compound	space group	case	method	remark	result
1T-molybdenum disulfide	P-3m1	(20-21) surface plane	r2SCAN+rVV10	perhaps lowered by a distortion	surface energy per unit area 0.38 J/m²
tetragonal RbAg2PO4	I-42m	-	r2SCAN	-	bulk modulus K 69 GPa
Mn3Cr2Si3O12 garnet	-	-	r2SCAN+U	-	shear modulus of elasticity 78 GPa; E 204 GPa
MnAl3	P63/mmc	-	r2SCAN	-	shear modulus of elasticity 66 GPa; E 160 GPa